Simulation summary

formula, space group, case, functional, result
Li2 S3 Te1, P21/c, "(010) surface plane, 11.3 Å thin film", MACE-MPA-0+D3(BJ) (machine-learned potential), surface energy 0.99 J/m²
ZrTiN2, P-3m1, -, DFT (PBEsol), density of states within about 0.4 eV of the Fermi level 0.337 states/eV per atom